* InGaZnO4 in the amorphous state, Zn atom (with a share of the trapped electrons; neighbours O at 1.94, 2.02 and 2.11 Å; nearest metal Ga at 2.58 Å; 1.56 Å from the defect) at an O vacancy holding one H (charge -1; as H on metal; the missing O was bonded to 1 In and 2 Ga; nearest metals Ga at 1.5 Å, Zn at 1.6 Å, Zn at 2.3 Å, Ga at 2.5 Å and Ga at 3.0 Å): LAK ΔSCF on r2SCAN geometries (remark: not checked against measurements; a learned potential made the glass; metals trap two of the electrons, and in HSE06 such forms are almost never as stable as charge +1; without the cell's charged background, about 0.2 eV higher per unit of positive charge) E_B(Zn 2p) − ⟨E_B(Zn 2p, defect-free film)⟩ -0.20 eV